DFT results

fluorinated m-ZrO2(-111), F areal density 18.0 × 10¹⁴ cm⁻², ligand transfer F* + SOCl2 → Cl* + SOFCl, which hands Cl to a top Zr atom (originally bonded to 5 F and 3 O), 1.33 nm² surface cell by r2SCAN+rVV10 (remark: the saddle covers only part of the step; the saddle may be that of another motion; the starting site has a lower form; the surface is metastable, as it has a lower form) → Bader charge of the reacting Zr atom at the transition state 2.79 e, Bader charge of the reacting F atom at the transition state -0.69 e, Bader charge of the reacting S atom at the transition state 2.00 e, Bader charge of the reacting Cl atom at the transition state -0.60 e